Computed values

According to PBEsol+DMFT, a (10-10)-oriented hexagonal Co1 Ga3 La3 Sn2 surface in P-62m (6.4 Å film) has a calculated band gap of 0.00 eV.

According to HSEsol+SOC, a (110)-oriented tetragonal Nb1 Ta1 W2 surface in P4/mmm (11.3 Å film) has a calculated band gap of 0.00 eV.

According to r²SCAN, a (111)-oriented cubic Te1 Ti3 surface in Pm-3m (7.1 Å film) has a calculated band gap of 0.00 eV.

At the PBEsol level, cubic Ni4 Pd1 V1 in F-43m shows a calculated band gap of 0.00 eV.

According to HSE06, a (100)-oriented tetragonal Nb7 Ru1 surface in I4/mmm (9.1 Å film) has a calculated band gap of 0.00 eV.

At the HSE06 level, a (100)-oriented tetragonal Ca1 Ga4 surface in I4/mmm (13.0 Å film) shows a calculated band gap of 0.00 eV.

According to HISS, a (100)-oriented orthorhombic As4 B2 In3 P1 surface in Imm2 (7.6 Å film) (remark: doubtful) has a calculated band gap of 0.28 eV.

At the HSEsol level, the (101) surface of Ti3Ru2 in P4/mmm (11.9 Å film) shows a calculated band gap of 0.00 eV.

According to HISS+SOC, a (100)-oriented tetragonal Ge1 Rh1 Zr4 surface in I422 (6.5 Å film) has a calculated band gap of 0.00 eV.

According to PBEsol+SOC, NaCl-type plutonium phosphide has a calculated band gap of 0.00 eV. In the lab, PuP (Fm-3m) shows a band gap of 0 eV (a metal, no gap).

At the HSE06 level, a thin (10-11)-oriented layer of Ag6 Mg8 Sn1 (about 13 Å thick (on the ordered crystal's own axes), with Li for the outermost Ag) shows a calculated band gap of 0.00 eV.

According to sX-LDA, LaS2 in Immm has a calculated band gap of 1.98 eV.